Q: What does r2SCAN-D4//ωB97X-D3(BJ) give for the silyl-transfer reaction Co(CH2CHCH2)(CO)3 + SiH2Cl2 → Co(SiHCl2)(CO)3 + CH3CHCH2 in the gas phase (remark: not checked against measurements; part of the path wasn't followed, so the barrier may be higher)?
A: The enthalpic barrier at 298 K from infinitely separated reactants along the singlet reaction path is 74.0 kJ mol⁻¹.

Q: What does ωB97M(2)//PBE0-D3(BJ) give for the gas-phase reaction GaH2(nPr) → GaH3 + propene (remark: the same calculation in ωB97M-V missed its lab check)?
A: The enthalpy of activation at 298 K (one step) is 124.3 kJ mol⁻¹.

Q: What does ωB97M-V//ωB97X-D3(BJ) give for the gas-phase oxidative addition WCp2 + NH3 → WH(NH2)Cp2 (remark: this method missed its lab check on activation energies; strong spin-orbit coupling is left out)?
A: The 298 K activation enthalpy for the triplet channel measured from the separated-reactant asymptote is 147.8 kJ mol⁻¹.

Task: estimate the ωB97M-V//PBE0-D3(BJ) result for the gas-phase reaction Te(OEt)2 → Te(OH)(OEt) + C2H4 (remark: not checked against measurements).
Answer: enthalpy of activation at 298 K (one step) 248.8 kJ mol⁻¹, single-step Gibbs free energy barrier at 298 K and 1 bar 243 kJ mol⁻¹, single-step Gibbs free energy barrier at 500 K and 1 bar 239 kJ mol⁻¹ and single-step Gibbs free energy barrier at 700 K and 1 bar 235 kJ mol⁻¹

Task: estimate the CCSD(T)//ωB97X-D3(BJ) result for the homogeneous gas-phase protolytic reaction between RhCl3 and HI producing RhCl2I and HCl (remark: the same calculation in ωB97M-V missed its lab check on activation energies; a ground state's spin is unsure).
Answer: enthalpic barrier at 298 K from infinitely separated reactants along the singlet reaction path -51.3 kJ mol⁻¹

Task: estimate the PBE0-D3(BJ) result for the gas-phase reaction In(OiPr) → In(OH) + propene (remark: not checked against measurements).
Answer: enthalpy of activation at 298 K (one step) 251.0 kJ mol⁻¹ and molar entropy of activation for one step at 298 K and 1 bar 0 J/(mol K)

Q: What does PW6B95-D3(BJ)//ωB97X-D3(BJ) give for the gas-phase ligand exchange MoO2I2 + SiH2Cl2 → MoO2ClI + SiH2ClI (remark: not checked against measurements)?
A: The enthalpic barrier at 298 K from infinitely separated reactants along the singlet reaction path is 98.0 kJ mol⁻¹.

Q: What does r2SCAN-D4//PBE0-D3(BJ) give for the gas-phase reaction HfCl3(NHiPr) → HfHCl3 + HN=CMe2 (remark: not checked against measurements; the saddle lies below the separated products)?
A: The enthalpy of activation at 298 K (one step) is 147.8 kJ mol⁻¹.